Calculated properties

[r2SCAN meta-GGA] AlNdCaO₄ (I4mm): density = 5.56 g/cm³, energy above the lowest-energy combination of other phases = 12 meV atom⁻¹; vs experiment: AlNdCaO4 (K2NiF4 type, I4/mmm): density 5.52 g/cm³